Calculations on a substitutional phosphorus impurity at the selenium site in Sn₂SeO₃ in R3̄m, rhombohedral (1 in 4) with PET-OMat-S (machine-learned potential) yield an energy of substitution of 1.86 eV.
With DFT-r2SCAN, we obtain for a substitutional manganese impurity at the ruthenium site (site 2 of 2) in OsRu₃B₈ in Amm2, orthorhombic (1 in 9) (remark: doubtful: it includes the strain energy of another functional's geometry) an energy of substitution of 0.10 eV.
Calculations on a substitutional hafnium impurity at the niobium site (14-fold site) in TiNb₂Mo₄ in Cm, monoclinic (1 in 8) with DFT-PBE (remark: doubtful: it includes the strain energy of another functional's geometry) yield an energy of substitution of 0.37 eV.
With PET-OMat-S (machine-learned potential), we obtain for a substitutional antimony impurity at the tin site in CdZnSnO₄ in Pmma, orthorhombic (1 in 4) an energy of substitution of 1.01 eV.
With MACE-MPA-0 (machine-learned potential), we obtain for a substitutional aluminum impurity at the cobalt site (next to 6 Co, 1 Ge and 6 Si) in ordered CoGe₀.₂₅Si₀.₇₅ in R3, rhombohedral (1 in 16) an energy of substitution of 1.91 eV.
With DFT-PBE, we obtain for a substitutional indium impurity at the molybdenum site in Nb₂MoCN₂ in P6̄m2, hexagonal (1 in 4) an energy of substitution of 3.82 eV.
With DFT-r2SCAN, we obtain for a substitutional chlorine impurity at the sulfur site (site 3 of 5) in ordered CdS₀.₆₂₅Se₀.₃₇₅ in P3m1, trigonal (1 in 15) an energy of substitution of 0.57 eV.
Calculations on a substitutional nitrogen impurity at the sulfur site (next to 3 Pt) in SnPtS₂Se₂ in P3m1, trigonal (1 in 8) with DFT (LDA) (remark: doubtful: it includes the strain energy of another functional's geometry) yield an energy of substitution of 3.15 eV.
Calculations on a substitutional selenium impurity at the phosphorus site (site 2 of 2) in B₅P₃As₂ in Imm2, orthorhombic (1 in 9) with r2SCAN+rVV10 (remark: doubtful: it includes the strain energy of another functional's geometry) yield an energy of substitution of 2.50 eV.
Calculations on a substitutional tin impurity at the indium site in ordered InSb₀.₅As₀.₅ in P4̄m2, tetragonal (1 in 16) with PET-OMAD-S (machine-learned potential) yield an energy of substitution of 0.30 eV.
Calculations on Fe substituting for Mn in LiCoMnO4 in Imma (1 in 4) with DFT-PBE yield an energy of substitution of 1.78 eV.
With PBE+D3(BJ), we obtain for a substitutional silicon impurity at the gallium site (site 1 of 4) in ordered GaTe₀.₅Se₀.₂₅S₀.₂₅ in P3m1, trigonal (1 in 16) (remark: doubtful) an energy of substitution of 1.23 eV.
Calculations on a substitutional indium impurity at the gallium site in alpha2-Ti₃Ga (1 in 6) with DFT-PBEsol yield an energy of substitution of 0.88 eV.
Calculations on a substitutional molybdenum impurity at the titanium site (site 1 of 2) in ordered Hf₀.₅Ti₀.₅Si₁.₅Ge₀.₅ in Cm, monoclinic (1 in 4) with WC (remark: doubtful: it includes the strain energy of another functional's geometry) yield an energy of substitution of 1.57 eV.
With MACE-MPA-0 (machine-learned potential), we obtain for a substitutional indium impurity at the gallium site (site 1 of 4) in ordered GaTe₀.₂₅Se₀.₅S₀.₂₅ in P3m1, trigonal (1 in 16) (remark: doubtful: it includes the strain energy of another functional's geometry) an energy of substitution of 0.43 eV.
Calculations on Sn substituting for Ga in Ga2Al3 in C2/m (1 in 16) with PBE+D3 (remark: doubtful: it includes the strain energy of another functional's geometry) yield an energy of substitution of 0.51 eV.